Calculations on CdMg2O3 (cadmium magnesium oxide) (P3m1, trigonal) with PBE0@PBE yield a calculated direct band gap of 3.112 eV.